{"compound": "PtBrCl₂", "space_group": "C2/m", "method": "r2SCAN+rVV10", "computed Kane energy of the transition across the least direct gap [eV]": 0.07}
{"compound": "SrRu2Sb2", "space_group": "I4/mmm", "method": "PBEsol with the coupling to phonons", "Sommerfeld coefficient γ [mJ/(mol K²)]": 4.90}
{"compound": "antifluorite Ir₂P", "method": "DFT-PBEsol", "resistivity at 300 K [μΩ cm]": 4.1}
{"compound": "TaCaCsO₄", "space_group": "P4/nmm", "method": "DFT-r2SCAN", "computed least direct gap [eV]": 2.75}
{"compound": "Sn₂SrP₂", "space_group": "R3̄m", "method": "vdW-DF3-opt2", "volume [Å³/atom]": 26.0}
{"compound": "Cu2AuVSe4", "space_group": "P-42m", "method": "DFT-r2SCAN", "remark": "without LO-TO splitting", "highest zone-center phonon [cm-1]": 331}
{"compound": "KBaI3", "space_group": "R3c", "method": "DFT-HSE06", "computed band gap [eV]": 5.14}
{"compound": "Bi₄PbHg₃Li₂", "space_group": "P4/mmm", "method": "r2SCAN+rVV10", "formation energy [eV/atom]": -0.12}